| Formula | Space group | System | Functional | Remark | Result |
|---|---|---|---|---|---|
| BeCu2SiSe4 | Amm2 | - | rMS-RPBEl | doubtful: it includes the strain energy of another functional's geometry | formation energy -0.28 eV per atom |
| MnCoN2 | P-4m2 | 2 + 2 superlattice | GGA-PBEsol | - | density of states within about 0.4 eV of the Fermi level 0.753 states/eV per atom |